At the r2SCAN+rVV10 level, tetragonal MgMnSe2 in P-4m2 shows an electron mass (in the ab plane) of 0.70 m_e and an electron mass (along c) of 1.0 m_e.
According to r2SCAN, trigonal CsNaRe2O8 in P-3m1 has an electron mass (in the ab plane) of 8.1 m_e and an electron mass (along c) of 20 m_e.
At the r2SCAN level, monoclinic Cd2PCl2 in P2_1/c shows an electron mass (at 4° from [10−1]) of 0.38 m_e, an electron mass (at 3° from [101]) of 0.81 m_e and an electron mass (along b) of 0.89 m_e.
At the r2SCAN+U level, BaZnNiF7 in P21/c shows an electron mass (at 16° from the normal to the ab plane) of 6.7 m_e, an electron mass (along b) of 17 m_e and an electron mass (at 16° from a) of 21 m_e.
At the r2SCAN+rVV10 level, triclinic C12H22O4 in P-1 shows an electron mass (at 3° from the normal to the ab plane) of 1.5 m_e, an electron mass (at 7° from a) of 2.9 m_e and an electron mass (at 16° from the normal to the ac plane) of 5.0 m_e.
According to r2SCAN, tetragonal Li2BaTiS4 in I-42m has an electron mass (in the ab plane) of 4.2 m_e and an electron mass (along c) of 1.9 m_e.
According to r2SCAN, orthorhombic Rb2Zn3S4 in Ibam has an electron mass (along a) of 0.27 m_e, an electron mass (along b) of 0.28 m_e and an electron mass (along c) of 0.29 m_e.
At the r2SCAN+rVV10 level, Rb3ScS3 in C2/m shows an electron mass (at 4° from a) of 0.81 m_e, an electron mass (at 4° from the normal to the ab plane) of 5.7 m_e and an electron mass (along b) of 11 m_e.